Crystal & Symmetry & System & Functional & Average outward breathing displacement of the defect's nearest neighbours [Å] & Maximum host-atom displacement [Å] \\
\hline
CdZnSiO4 & I212121, orthorhombic & neutral vacant Cd site, 28 atoms/cell & GGA-PBEsol & 0.018 & 0.158 \\
WMoSe2Te2 & P3m1, trigonal & neutral vacant Se site (next to 3 Mo), 24 atoms/cell & rev-vdW-DF2 & -0.046 & 0.057 \\
LuSH & P4/nmm, tetragonal & neutral vacant S site, 24 atoms/cell & r²SCAN & -0.005 & 0.059 \\
MgV2O6 & C2/m, monoclinic & neutral Mg on the vanadium site, 27 atoms/cell & r²SCAN & -0.017 & 0.988 \\
spinel CuCr2Se4 & - & neutral vacant Cu site, 28 atoms/cell & DFT-LDA & -0.108 & 0.120 \\
Sc3Al2GaN6 & R3, rhombohedral & neutral vacant N site (site 2 of 4), 24 atoms/cell & r²SCAN & -0.056 & 0.086 \\
TaNb4N5 & P-6m2, hexagonal & neutral vacant N site (site 3 of 3), 40 atoms/cell & GGA-PBE & 0.016 & 0.021 \\
FeS & P4/nmm, tetragonal & neutral vacant S site, 32 atoms/cell & PBE+D3(BJ) & -0.052 & 0.070 \\
In2Ga4P5As & Pm, monoclinic & neutral Ga on the In site (next to 2 As and 2 P), 24 atoms/cell & GGA-PBEsol & -0.120 & 0.154 \\
BAs & I-4m2, tetragonal & neutral B on the As site, -0.8% biaxial strain in the (001) plane, 32-atom supercell & GGA-PBE & -0.252 & 0.252 \\
TiZrCN & P4/mmm & neutral N vacancy, 32-atom cell & r²SCAN & 0.132 & 0.169 \\
Mn2CoCuSb2 & R3m & neutral Co vacancy, 24-atom cell & GGA-PBE & -0.039 & 0.141 \\